Simulation summary

Formula & Symmetry & System & Method & Remark & E$_{strain}$ [meV/atom] & Average in-plane stress (σ$_{xx}$ + σ$_{yy}$)/2 (tensile > 0) [GPa] \\
\hline
ordered Sn$_{0.5}$Si$_{0.5}$O$_{2}$ & Cmmm, no. 65 & biaxially strained by -0.75% in the (001) plane & PET-OMat-S (machine-learned potential) & - & 1.379 & -2.915 \\
ordered Hf$_{0.5}$Zr$_{0.5}$TaSi$_{2}$ & Pmm2, no. 25 & biaxially strained by +3% in the (001) plane & SevenNet-l3i5 (machine-learned potential) & doubtful: it relaxed to a cell whose proportions differ from the given one's by over 8% & 15.72 & 4.752 \\
Mg2Zn3O5 & R3m & -2.25% biaxial strain in the (11-20) plane & PET-MAD-S 1.6 (machine-learned potential) & - & 8.343 & -4.886 \\
anti-CdCl2-type caesium oxide & R$\bar{3}$m, no. 166 & -2.25% (0001) biaxial strain, out-of-plane dimension fixed & PET-MAD-S 1.6 (machine-learned potential) & doubtful: it relaxed to a cell whose proportions differ from the given one's by over 8% & 3.788 & -0.869 \\